DFT results

compound & space group & case & functional & remark & result \\
\hline
orthorhombic IrF4(010) & Fdd2, no. 43 & 16.7 Å film & DFT (r2SCAN) & - & maximum site-projected spin moment 1.424 μ_B \\
monoclinic Mo2ZrSe4Te2 & Cm, no. 8 & two-dimensional crystal, 1 layer & r²SCAN+D3(BJ) & doubtful & ionization potential 5.14 eV \\
Ba2AuP & R3m & Si substituting for P, 1 in 7 & DFT-PBEsol & - & calculated HOMO-LUMO energy gap ΔEHL 0.237 eV \\
Te2As2S & P-1 & - & PET-OMat-S (machine-learned potential) & doubtful: it includes the strain energy of another functional's geometry & heat of formation 0.00 eV/atom \\
orthorhombic SnNaBr3 & Cmc21, no. 36 & two-dimensional crystal, 2 layers & r²SCAN+rVV10 & - & ionization potential 6.47 eV \\
trigonal Al3Sc9O2 & P-3m1, no. 164 & - & DFT-PBEsol & - & density of states N(E) averaged over approximately EF ± 0.4 eV 0.844 states/eV per atom; modulus of rigidity (Hill average) 57.30 GPa; polycrystalline Young's modulus (Hill) 142.4 GPa; elastic stiffness constant C11 175.0 GPa; elastic stiffness constant C12 53.17 GPa; elastic stiffness constant C13 49.08 GPa \\
trigonal IrLiCs2Br6 & P-3m1, no. 164 & - & DFT (r2SCAN) & - & volume per atom 32.0 Å³/atom \\
orthorhombic SnCd2O4 & - & - & hybrid DFT (HSE06) & - & heat of formation -1.35 eV/atom \\
hexagonal CoSr3C3P3 & P63/m, no. 176 & - & DFT-PBEsol & doubtful: the gap is so narrow that the bands may be inverted & me* 0.49 m0 \\
cubic AlAgPtRu & F-43m, no. 216 & v_Pt^{0} defect, 32-atom cell, from the pure elements & DFT (r2SCAN) & - & ΔEf 1.23 eV \\
monoclinic WAs2(010) & C2/m, no. 12 & 6.6 Å film & PET-MAD-S 1.6 (machine-learned potential) & - & γ_surf 1.56 J/m² \\
MoWSeTe3 & - & Bi_Te defect (site 1 of 3) in a sheet, 1 in 18 & WC & doubtful & vacuum work function 5.08 eV \\